formula & symmetry & case & functional & workfunction [eV] \\
\hline
hexagonal BaSrNi4Ge2 (barium strontium nickel germanide) & P-6m2 & (0001) surface, top layer a half-occupied layer of Ba, then Ni & r²SCAN & 1.96 \\
hexagonal intermetallic Nb2RhAl3 & P63/mmc & (10-11) surface, top layer 2 Al, then Nb & r²SCAN & 4.27 \\
LaNiZn & P-62m & (11-21) surface, ending in Zn over Ni & r²SCAN & 3.47 \\
cubic Ga4As3N & P-43m & (111) surface, top layer a half-occupied layer of Ga, then 3 Ga & r²SCAN & 3.93 \\